HSE06 run on GdInS2 (R-3m) finished: maximum local spin moment = 6.867 μB
r²SCAN run on baddeleyite titanium(IV) oxide, substitutional W impurity at the Ti site (W_{Ti}), 1 in 8 (remark: doubtful) finished: maximum local spin moment = 0.680 μB
PBEsol run on SmOF (samarium oxide fluoride) (Pnma), (001) surface, 6.8 Å film finished: maximum local spin moment = 4.951 μB
HSE06 run on Rh4Ni5 (I4/mmm), (100) surface, 7.7 Å film finished: maximum local spin moment = 1.285 μB